First-principles data

With r²SCAN, we obtain for Sc3Ir2In in P4/mmm an average Bader volume per Sc atom of 10.7 Å3, an average Bader volume per Ir atom of 25.0 Å3 and an average Bader volume per In atom of 30.0 Å3.
With r²SCAN+U, we obtain for CrCuSbO6 in No. 102 an average Bader volume per Cu atom of 7.7 Å3, an average Bader volume per Cr atom of 6.7 Å3, an average Bader volume per Sb atom of 8.8 Å3 and an average Bader volume per O atom of 11.5 Å3.
With r²SCAN+U, we obtain for FeLaBa2O5 in No. 14 an average Bader volume per Ba atom of 24.4 Å3, an average Bader volume per La atom of 18.9 Å3, an average Bader volume per Fe atom of 9.9 Å3 and an average Bader volume per O atom of 16.1 Å3.
Calculations on FeCuGe in P4/nmm with r²SCAN yield an average Bader volume per Fe atom of 11.2 Å3, an average Bader volume per Cu atom of 12.5 Å3 and an average Bader volume per Ge atom of 16.3 Å3.
With r²SCAN, we obtain for CuBaF6 in No. 166 an average Bader volume per Ba atom of 22.4 Å3, an average Bader volume per Cu atom of 6.3 Å3 and an average Bader volume per F atom of 13.4 Å3.
With r²SCAN+rVV10, we obtain for In6I5Cl in C2/m an average Bader volume per In atom of 30.1 Å3, an average Bader volume per I atom of 46.4 Å3 and an average Bader volume per Cl atom of 29.8 Å3.
Calculations on Mn7Fe(PO4)12 in P1 with r²SCAN+U yield an average Bader volume per Mn atom of 6.5 Å3, an average Bader volume per Fe atom of 6.9 Å3, an average Bader volume per P atom of 2.8 Å3 and an average Bader volume per O atom of 14.4 Å3.
Calculations on Sc3SeS2 in No. 71 with r²SCAN yield an average Bader volume per Sc atom of 11.0 Å3, an average Bader volume per Se atom of 28.0 Å3 and an average Bader volume per S atom of 25.2 Å3.
With r²SCAN+U, we obtain for V2O3F3 in No. 1 an average Bader volume per V atom of 6.7 Å3, an average Bader volume per O atom of 14.7 Å3 and an average Bader volume per F atom of 13.7 Å3.
Calculations on UAc2KS6 in No. 146 with r²SCAN+rVV10 yield an average Bader volume per K atom of 20.2 Å3, an average Bader volume per Ac atom of 26.6 Å3, an average Bader volume per U atom of 18.6 Å3 and an average Bader volume per S atom of 34.7 Å3.
With r²SCAN, we obtain for Ti4SiAsN2 in No. 187 an average Bader volume per Ti atom of 9.1 Å3, an average Bader volume per Si atom of 20.9 Å3, an average Bader volume per As atom of 20.0 Å3 and an average Bader volume per N atom of 11.7 Å3.
Calculations on NiY2Se in No. 63 with r²SCAN yield an average Bader volume per Y atom of 16.6 Å3, an average Bader volume per Ni atom of 25.2 Å3 and an average Bader volume per Se atom of 30.5 Å3.